formula	symmetry	case	method	result
Fe7Sn8	P2/m	(10-1) surface, ending in half a plane of Fe over Sn	r²SCAN	site-projected magnetic moment of the outermost Fe atoms 2.92 μ_B
GeNiO$_3$	R$\bar{3}$, no. 148	(0001)-oriented surface, terminated by Ni over 3 O	r2SCAN+U	site-projected magnetic moment of the outermost Ni atoms 1.61 μ_B
Ir$_3$O$_8$Ru	Immm, no. 71	(001)-oriented surface, terminated by 2 O over RuIr$_3$O$_4$	r²SCAN	site-projected magnetic moment of the outermost Ru atoms 0.48 μ_B
C$_{18}$H$_{10}$Cl$_8$CuF$_4$N$_2$S$_2$	P$\bar{1}$, no. 2	(10$\bar{1}$)-oriented surface, terminated by H over Cl	r2SCAN+rVV10	site-projected magnetic moment of the outermost Cu atoms 0.58 μ_B